Simulation summary

crystal & system & functional & remark & result \\
\hline
nitrogen–osmium neutral-atom pair in isolation & lowest electronic state found, classical scattering, repulsive part of the potential, vs. center-of-mass energy & scalar-relativistic MP2 & not checked against measurements & momentum-transfer cross section (at 100 eV) 2.59 Å²; momentum-transfer cross section (at 300 eV) 1.66 Å²; momentum-transfer cross section (at 1000 eV) 0.870 Å²; momentum-transfer cross section (at 3000 eV) 0.417 Å² \\
lithium–nitrogen neutral-atom pair in isolation & lowest electronic state found, classical scattering, repulsive part of the potential, vs. center-of-mass energy & scalar-relativistic CCSD(T) & not checked against measurements & momentum-transfer cross section (at 100 eV) 0.746 Å²; momentum-transfer cross section (at 300 eV) 0.333 Å²; momentum-transfer cross section (at 1000 eV) 0.112 Å²; momentum-transfer cross section (at 3000 eV) 0.0307 Å² \\
an isolated pair of neutral Ne and Ru atoms & lowest electronic state found, classical scattering by the repulsive part of the potential, by centre-of-mass energy & scalar-relativistic LDA & not checked against measurements & momentum-transfer cross section (at 100 eV) 3.07 Å²; momentum-transfer cross section (at 300 eV) 1.78 Å²; momentum-transfer cross section (at 1000 eV) 0.911 Å²; momentum-transfer cross section (at 3000 eV) 0.428 Å² \\
neon–aluminum neutral-atom pair in isolation & lowest electronic state found, classical scattering, repulsive part of the potential, vs. center-of-mass energy & scalar-relativistic r2SCAN & not checked against measurements & momentum-transfer cross section (at 100 eV) 2.23 Å²; momentum-transfer cross section (at 300 eV) 1.23 Å²; momentum-transfer cross section (at 1000 eV) 0.492 Å²; momentum-transfer cross section (at 3000 eV) 0.196 Å² \\
silver–mercury neutral-atom pair in isolation & lowest electronic state found, classical scattering, repulsive part of the potential, vs. center-of-mass energy & scalar-relativistic CCSD(T) & not checked against measurements; less sure, as one determinant describes the pair poorly & momentum-transfer cross section (at 300 eV) 3.76 Å² \\
yttrium–rhodium neutral-atom pair in isolation & lowest electronic state found, classical scattering, repulsive part of the potential, vs. center-of-mass energy & scalar-relativistic CCSD(T) & not checked against measurements; less sure, as one determinant describes the pair poorly & momentum-transfer cross section (at 100 eV) 4.46 Å²; momentum-transfer cross section (at 300 eV) 3.00 Å²; momentum-transfer cross section (at 1000 eV) 1.74 Å²; momentum-transfer cross section (at 3000 eV) 0.916 Å² \\
iodine–iridium neutral-atom pair in isolation & lowest electronic state found, classical scattering, repulsive part of the potential, vs. center-of-mass energy & scalar-relativistic CCSD(T) & not checked against measurements & momentum-transfer cross section (at 100 eV) 5.76 Å²; momentum-transfer cross section (at 300 eV) 3.84 Å²; momentum-transfer cross section (at 1000 eV) 2.22 Å²; momentum-transfer cross section (at 3000 eV) 1.25 Å² \\
an isolated pair of neutral Al and Mo atoms & lowest electronic state found, classical scattering by the repulsive part of the potential, by centre-of-mass energy & scalar-relativistic MP2 & not checked against measurements & momentum-transfer cross section (at 100 eV) 3.72 Å² \\
argon–tin neutral-atom pair in isolation & lowest electronic state found, classical scattering, repulsive part of the potential, vs. center-of-mass energy & scalar-relativistic Hartree-Fock & not checked against measurements & momentum-transfer cross section (at 100 eV) 4.66 Å²; momentum-transfer cross section (at 300 eV) 2.69 Å²; momentum-transfer cross section (at 1000 eV) 1.39 Å²; momentum-transfer cross section (at 3000 eV) 0.676 Å² \\
boron–indium neutral-atom pair in isolation & lowest electronic state found, classical scattering, repulsive part of the potential, vs. center-of-mass energy & scalar-relativistic LDA & not checked against measurements & momentum-transfer cross section (at 100 eV) 2.53 Å²; momentum-transfer cross section (at 300 eV) 1.43 Å²; momentum-transfer cross section (at 1000 eV) 0.668 Å²; momentum-transfer cross section (at 3000 eV) 0.284 Å² \\
tin–lutetium neutral-atom pair in isolation & lowest electronic state found, classical scattering, repulsive part of the potential, vs. center-of-mass energy & scalar-relativistic PBE0 & not checked against measurements & momentum-transfer cross section (at 100 eV) 5.51 Å²; momentum-transfer cross section (at 300 eV) 3.51 Å²; momentum-transfer cross section (at 1000 eV) 2.01 Å²; momentum-transfer cross section (at 3000 eV) 1.13 Å² \\
rhodium–thallium neutral-atom pair in isolation & lowest electronic state found, classical scattering, repulsive part of the potential, vs. center-of-mass energy & scalar-relativistic CCSD(T) & not checked against measurements & momentum-transfer cross section (at 100 eV) 5.65 Å² \\